Computed values

* tetragonal FeNF3 (P4/mmm): r2SCAN+U density 3.46 g/cm³, energy above competing phases 137 meV/atom